Calculations on orthorhombic CsLa2CuTeS3 (space group Cmcm, No. 63) with r2SCAN+rVV10 shifted to the HSE06 gap yield an index of refraction along a at a wavelength of 589 nm of 2.64, a refractive index at 589 nm for light polarized along b of 2.49 and a refractive index at 589 nm for light polarized along c of 2.60.

With r2SCAN+U shifted to the HSE06 gap, we obtain for trigonal SrMn2F6 (space group P-31m, No. 162) a n(E ⊥ c) at 589 nm of 1.47 and a refractive index at 589 nm for light polarized along c of 1.45.

Calculations on Cs3KCu2Cl6 (space group P-3m1) with r2SCAN+rVV10 shifted to the HSE06 gap yield a n(E ⊥ c) at 589 nm of 1.59 and a refractive index at 589 nm for light polarized along c of 1.55.

Calculations on trigonal BaScIO6 (space group P312, No. 149) with r2SCAN shifted to the HSE06 gap yield a n(E ⊥ c) at 589 nm of 1.84 and a refractive index at 589 nm for light polarized along c of 1.79.

With r2SCAN shifted to the HSE06 gap, we obtain for triclinic CuZn3InS5 (space group P1, No. 1) a principal refractive index at 589 nm (47° from b) of 2.57, a refractive index at 24° from [001] at a wavelength of 589 nm of 2.57 and a refractive index at 589 nm in a direction 18° from the a axis of 2.60.

Calculations on tetragonal SrGa2S4 (space group I422, No. 97) with r2SCAN shifted to the HSE06 gap yield a n(E ⊥ c) at 589 nm of 2.22 and a refractive index at 589 nm for light polarized along c of 2.38.

With r2SCAN+rVV10 shifted to the HSE06 gap, we obtain for monoclinic C9H7AgN2 (space group P21, No. 4) a refractive index at 589 nm for light polarized along b of 1.72, a refractive index at 589 nm for light polarized along c of 1.95 and a n(589 nm) for E ⊥ bc of 2.20.

Calculations on orthorhombic BaLaON (space group Pmc21, No. 26) with r2SCAN shifted to the HSE06 gap yield an index of refraction along a at a wavelength of 589 nm of 2.51, a refractive index at 589 nm for light polarized along b of 2.30 and a refractive index at 589 nm for light polarized along c of 2.28.